First-principles data

We ran LDA on the (110) surface of zinc-blende ZnS (9.5 Å film) and found that its calculated minimum direct band gap is 2.307 eV. In experiments on bulk ZnS (β, F-43m), the band gap is 3.6 eV (0 K). When an ultrathin sheet of orthorhombic ordered Sn0.5Ge0.5Se in Pmc21 (2 layers) is calculated with rev-vdW-DF2 (remark: doubtful), the electron affinity is 4.16 eV. When the neutral Ga vacancy (next to 2 N) in monoclinic ordered Ga1.5Al0.5NP in Cm (32-atom cell, from the pure elements) is calculated with PET-OMat-S (machine-learned potential), the defect formation energy is 3.39 eV. We ran PBE on the (110) surface of orthorhombic ordered Zr0.5Ti0.5GeSi in F222 (4.4 Å film) and found that its avg. NN distance rNN is 2.554 Å, its distance between the top and bottom atomic planes of the slab is 3.315 Å and its shortest interatomic distance d_min is 2.492 Å.